Calculated properties

Calculations on ZrRuSi4 [Amm2, No. 38] with PBE (remark: doubtful) yield a density of states within about 0.2 eV of the Fermi level of 0.148 states/eV per atom. With r2SCAN, we obtain for rock salt yttrium arsenide a density of states within about 0.2 eV of the Fermi level of 0.078 states/eV per atom. With vdW-DF-cx, we obtain for WMoN2 [P6_3/mmc, No. 194] (+3% (0001) biaxial strain, out-of-plane dimension fixed) a density of states within about 0.2 eV of the Fermi level of 0.396 states/eV per atom. With optB88-vdW, we obtain for an ultrathin sheet of MoReSe4 (uniaxially strained by +1.5% along a shortest lattice vector) a density of states within about 0.2 eV of the Fermi level of 0.540 states/eV per atom. With PBE, we obtain for AgCuAl2 [Pmm2, No. 25] (under uniaxial strain of +4.5% in the [001] direction, other dimensions fixed) a density of states within about 0.2 eV of the Fermi level of 0.286 states/eV per atom, a mean Fermi velocity of 8.328 10⁵ m/s, an energy relative to the unstrained cell of 11.00 meV/atom and a uniaxial stress, positive in tension of 4.721 GPa. With LDA, we obtain for K2ZrMoS6 [P4/mmm] (at 6 GPa) (remark: doubtful) a density of states within about 0.2 eV of the Fermi level of 0.431 states/eV per atom. With PBEsol, we obtain for TaNb2C3 [Amm2, No. 38] a density of states within about 0.2 eV of the Fermi level of 0.826 states/eV per atom. With WC, we obtain for Fe2CoPd5 [P4/mmm, No. 123] a density of states within about 0.2 eV of the Fermi level of 0.682 states/eV per atom, a spin polarisation near the Fermi level of -54.18 % and a largest spin moment on one atom of 3.141 μB. With PBE+D3(BJ), we obtain for CuSnO2 [P4mm, No. 99] (uniaxially strained by +1.5% along [001]) a density of states within about 0.2 eV of the Fermi level of 0.452 states/eV per atom, a mean Fermi velocity of 3.230 10⁵ m/s and a uniaxial stress, positive in tension of 0.146 GPa. Calculations on TiWN2 [R-3m, No. 166] (pressurized to 3 GPa) with PBE yield a density of states within about 0.2 eV of the Fermi level of 0.525 states/eV per atom and a mean Fermi velocity of 6.079 10⁵ m/s. Calculations on ZrW2TiSi4 [Pm] with PBE yield a density of states within about 0.2 eV of the Fermi level of 0.668 states/eV per atom. With r2SCAN, we obtain for cubic perovskite lanthanum titanium trioxide (pressurized to 4 GPa) a density of states within about 0.2 eV of the Fermi level of 0.349 states/eV per atom.